We ran transition-state theory with Eckart tunneling on PBE0-D3(BJ)//ωB97X-D3(BJ) on the gas-phase silylation Al(C2H5)3 + SiH4 → Al(C2H5)2(SiH3) + C2H6 (remark: not checked against measurements) and found that its log10 k at 100 °C (high-pressure limit, k in cm³ molecule⁻¹ s⁻¹) is -25.6, its log10 k at 200 °C (high-pressure limit, k in cm³ molecule⁻¹ s⁻¹) is -23.0, its log10 k at 300 °C (high-pressure limit, k in cm³ molecule⁻¹ s⁻¹) is -21.2 and its log10 k at 400 °C (high-pressure limit, k in cm³ molecule⁻¹ s⁻¹) is -19.9.

We ran transition-state theory on rev-vdW-DF2//r2SCAN+rVV10 on HfCl4 adsorbed on a full inhibitor layer of trichloro(propyl)silane (bound by Si(nPr)Cl3 + H* → SiC3H7Cl2* + HCl; 2.6 per nm²), less one molecule per cell, on amorphous Si3N4 surface with 4.3 NH2 nm⁻² and 4.3 NH nm⁻² (1.16 nm² supercell, gas pressure 10 Pa) (remark: not checked against measurements; one patch of a glass that a learned potential made; the slab has a lower form; with estimated vibrations) and found that its lg θ_eq for molecular adsorption at 250 °C, with no reactions considered is -10.5.

When magnesium at the indium position in bixbyite indium oxide (Ia-3) (indium site of C2 point symmetry, charge q = -1, scattering from mobile carriers omitted, [defect] = 1 × 10²⁶ m⁻³) is calculated with PBEsol (partly with r2SCAN force constants) + T-matrix and Boltzmann transport (remark: the same calculation in r2SCAN missed its lab check on dopants that give free carriers; the defect's scattering is probably a little low), the relative decrease in lattice thermal conductivity κ_L at 300 K is 5.1 % and the defect-induced thermal resistivity at 300 K is 4.2 m K/kW.

We ran r2SCAN+rVV10 on (cyclopentadienyl)trimethoxohafnium adsorbed on a full inhibitor layer of aniline (bound by aniline → C6H6N* + ½ H2; 1.9 per nm²) on clean (0001) facet of Ru (in-plane cell area 1.57 nm²) and found that its shortest distance from the molecule's O to an inhibitor's H is 2.29 Å, its shortest oxygen–ruthenium distance, from the molecule to the surface is 2.34 Å, its shortest distance from the molecule's Hf to an inhibitor's N is 2.27 Å, its z-position of the precursor Hf relative to the top heavy atom of the undisturbed layer is 1.7 Å and its adsorbate net charge from Bader analysis is -0.06 e.

When dissociative electron capture by gaseous MoFCl2 to give MoFCl⁻ and atomic chlorine is calculated with ωB97M-V//ωB97X-D3(BJ) (remark: not checked against measurements), the thermodynamic threshold energy at 0 K is 2.21 eV.

We ran r2SCAN-D4//ωB97X-D3(BJ) on the gas-phase dissociative ionization e⁻ + BEt2Cl → BEtCl + C2H5⁺ + 2 e⁻ (remark: not checked against measurements) and found that its thermodynamic threshold energy at 0 K is 12.23 eV.

When the reaction Si-O + H2S → Si-SH + H-O of one molecule with one Si-O bond in organosilica glass (SiCOH) with Si:CH3 = 3:2 (model composition Si27C18O45H54) (scission of a representative 1.62 Å bond, with 4 O around the attacked silicon and 2 Si subtending 139° at the leaving oxygen) is calculated with r2SCAN+rVV10 (remark: the glass is a bond-switching model), the calculated zone-centre energy gap of the cell prior to the molecule's arrival is 6.23 eV, the calculated reactant-state energy gap of the cell at the Gamma point (molecule alongside) is 5.08 eV, the calculated Γ-point band gap of the cell at the transition state is 4.82 eV and the calculated E_g(Γ) of the product cell is 5.19 eV.

We ran HSE06 + Boltzmann transport with a constant mean free path on LuNiPb (P-62m) (r2SCAN-optimized geometry) (remark: the same calculation in r2SCAN missed its lab check; so anisotropic that a polycrystal's value can lie far from the mean) and found that its ordinary Hall coefficient for B ∥ a and ω_cτ ≪ 1 at 295 K (R_H < 0 for electrons) is 1.06 ×10⁻¹⁰ m³/C, its low-field ordinary R_H (295 K, H ∥ c) is 34.3 ×10⁻¹⁰ m³/C and its directional mean of the ordinary Hall coefficient for ω_cτ ≪ 1 at 295 K (R_H < 0 for electrons) is 12.1 ×10⁻¹⁰ m³/C.

We ran ωB97M-V//ωB97X-D3(BJ) on the gas-phase reaction SiF(OH)2⁻ → SiF(OH)⁻ + OH (remark: not checked against measurements) and found that its energy of dissociation at 0 K is 5.12 eV.

When the gas-phase dissociation ZrCl4(py) → ZrCl3(py) + Cl (py: pyridine) is calculated with PBE0-D3(BJ)//ωB97X-D3(BJ) (remark: not checked against measurements), the BDE(0 K) is 4.55 eV.

When the reaction Ir(CH2CHCH2)(CO)* → Ir(CH2CHCH2)* + CO* on Si-terminated IrSi(011) (axes b < a < c) is calculated with harmonic transition-state theory on RPBE//rev-vdW-DF2 (remark: the barrier may be too low, as DFT didn't follow the whole path), the log10 of the rate constant of the forward reaction in s⁻¹ at 200 °C is 7.0, the log10 of the rate constant of the forward reaction in s⁻¹ at 300 °C is 8.0, the log10 of the rate constant of the forward reaction in s⁻¹ at 400 °C is 8.7 and the log₁₀(k_−1/s⁻¹), reverse step, per site with θ = 1 for each reacting adsorbate, T = 300 °C is 9.4.

We ran optB88-vdW//rev-vdW-DF2 on the bond scission of adsorbed SiI3N(CH3)2 that gives N(CH3)2* and SiI3* on Si-terminated C54-type TiSi2(111) (remark: not checked against measurements) and found that its Δ_rE for separately adsorbed species is -0.79 eV.